DFT results

(010)-oriented Ta2Sr2O7 surface [Cmcm] by band alignment in G0W0 (on r2SCAN's bands) → G0W0 ionization potential of the most stable surface 7.97 eV, electron affinity χ at the G_0W_0 level 2.92 eV
scheelite SrWO4 [I41/a], (001) surface by band alignment in G0W0 (on r2SCAN's bands) → G0W0 ionization potential of the most stable surface 8.84 eV, depth of the G0W0 conduction band minimum below the vacuum level at the most stable surface 1.80 eV
(010)-oriented RaBeAsO4F surface [Cc] by band alignment in G0W0 (on r2SCAN's bands) → G0W0 ionization potential of the most stable surface 9.45 eV, depth of the G0W0 conduction band minimum below the vacuum level at the most stable surface 1.65 eV
(10-10)-oriented hexagonal Al4SiC4 surface by band alignment in G0W0 (on r2SCAN's bands) (remark: a learned potential puts a cut that couldn't be used 0.64 J/m² lower) → G0W0 ionization potential of the most stable surface 5.47 eV, electron affinity χ at the G_0W_0 level 3.27 eV
Li4Hf3S8 [R-3m], (0001) surface by band alignment in G0W0 (on r2SCAN's bands) → G0W0 ionization potential of the most stable surface 4.84 eV, electron affinity χ at the G_0W_0 level 2.96 eV
(100)-oriented InBi3O6 surface [Ia-3] by band alignment in G0W0 (on r2SCAN's bands) → G0W0 ionization potential of the most stable surface 4.96 eV, electron affinity χ at the G_0W_0 level 1.39 eV
(001)-oriented Sc2Ba3O6 surface [I4/mmm] by band alignment in G0W0 (on r2SCAN's bands) → G0W0 ionization potential of the most stable surface 5.18 eV
(011)-oriented LiCN surface [Pnma] by band alignment in G0W0 (on r2SCAN's bands) (remark: about 0.3 eV more on a face of like energy) → G0W0 ionization potential of the most stable surface 10.07 eV, depth of the G0W0 conduction band minimum below the vacuum level at the most stable surface 0.61 eV
ScAlO3 perovskite [Pnma], (121) surface by band alignment in G0W0 (on r2SCAN's bands) (remark: about 0.5 eV less on a face of like energy) → G0W0 ionization potential of the most stable surface 9.02 eV, depth of the G0W0 conduction band minimum below the vacuum level at the most stable surface 1.31 eV
(11-20)-oriented GaCdAsS surface [R3m] by band alignment in G0W0 (on r2SCAN's bands) → G0W0 ionization potential of the most stable surface 6.14 eV, electron affinity χ at the G_0W_0 level 4.49 eV
(010)-oriented MgB2C2 surface [Pnnm] by band alignment in G0W0 (on r2SCAN's bands) → G0W0 ionization potential of the most stable surface 3.44 eV, electron affinity χ at the G_0W_0 level 1.08 eV
BaAl2Sb2O7 [R32], (0001) surface by band alignment in G0W0 (on r2SCAN's bands) → G0W0 ionization potential of the most stable surface 6.31 eV, depth of the G0W0 conduction band minimum below the vacuum level at the most stable surface 0.69 eV